Calculated properties

## intermetallic Mg₂AuBi in P4/mmm
r²SCAN results
modulus of rigidity: 11.9 GPa
Young's modulus of elasticity: 33.6 GPa
Poisson ratio (ν): 0.41
volumetric mass density: 8.56 g cm⁻³
bulk modulus under hydrostatic loading: 59.2 GPa
AU: 2.2

## barium calcium antimonide BaCaSb in P4/nmm
r²SCAN+rVV10 results
modulus of rigidity: 19.5 GPa
Young's modulus of elasticity: 48.3 GPa
Poisson ratio (ν): 0.24
volumetric mass density: 4.49 g cm⁻³
bulk modulus under hydrostatic loading: 30.6 GPa
AU: 0.56

## calcium lanthanum silver sulfide CaLaAgS₃ in Cmcm
r²SCAN results
modulus of rigidity: 14.8 GPa
Young's modulus of elasticity: 40.3 GPa
Poisson ratio (ν): 0.36
volumetric mass density: 4.43 g cm⁻³
bulk modulus under hydrostatic loading: 48.7 GPa
AU: 11

## SrAu2 in Imma
r²SCAN results
modulus of rigidity: 20.5 GPa
Young's modulus of elasticity: 55.0 GPa
Poisson ratio (ν): 0.34
volumetric mass density: 10.8 g cm⁻³
bulk modulus under hydrostatic loading: 53.1 GPa
AU: 0.62

## silver tin phosphide Ag₃SnP₇ in P2₁/m
r²SCAN results
modulus of rigidity: 37.7 GPa
Young's modulus of elasticity: 96.5 GPa
Poisson ratio (ν): 0.28
volumetric mass density: 4.95 g cm⁻³
bulk modulus under hydrostatic loading: 72.5 GPa
AU: 0.93

## iron palladium boride Fe₂Pd₆B in Fm-3m
r²SCAN results
modulus of rigidity: 57.3 GPa
Young's modulus of elasticity: 155 GPa
Poisson ratio (ν): 0.35
volumetric mass density: 10.1 g cm⁻³
bulk modulus under hydrostatic loading: 178 GPa
AU: 0.02

## intermetallic Mg₃Pd₂CuIn₃ in P-62m
r²SCAN results
modulus of rigidity: 34.8 GPa
Young's modulus of elasticity: 91.6 GPa
Poisson ratio (ν): 0.32
volumetric mass density: 7.01 g cm⁻³
bulk modulus under hydrostatic loading: 81.3 GPa
AU: 0.26

## Ba2GaAsTe5 in Pnma
r²SCAN+rVV10 results
modulus of rigidity: 15.0 GPa
Young's modulus of elasticity: 37.7 GPa
Poisson ratio (ν): 0.26
volumetric mass density: 5.59 g cm⁻³
bulk modulus under hydrostatic loading: 25.9 GPa
AU: 0.79

## tungsten iron carbide W₃Fe₃C in Fd-3m
r²SCAN results
modulus of rigidity: 132 GPa
Young's modulus of elasticity: 339 GPa
Poisson ratio (ν): 0.28
volumetric mass density: 13.9 g cm⁻³
bulk modulus under hydrostatic loading: 254 GPa
AU: 0.08

## CsAgPSe₃ in P2₁/c
r²SCAN+rVV10 results
modulus of rigidity: 7.8 GPa
Young's modulus of elasticity: 20.6 GPa
Poisson ratio (ν): 0.32
volumetric mass density: 4.78 g cm⁻³
bulk modulus under hydrostatic loading: 19.1 GPa
AU: 2.2

## strontium lanthanum indium telluride Sr₂LaInTe₄ in P2/m
r²SCAN+rVV10 results
modulus of rigidity: 20.3 GPa
Young's modulus of elasticity: 51.4 GPa
Poisson ratio (ν): 0.26
volumetric mass density: 5.34 g cm⁻³
bulk modulus under hydrostatic loading: 36.3 GPa
AU: 2.1

## rubidium potassium indium bromide Rb₃K₂InBr₆ in C2/m
r²SCAN+rVV10 results
modulus of rigidity: 7.5 GPa
Young's modulus of elasticity: 19.7 GPa
Poisson ratio (ν): 0.31
volumetric mass density: 3.42 g cm⁻³
bulk modulus under hydrostatic loading: 17.3 GPa
AU: 4.2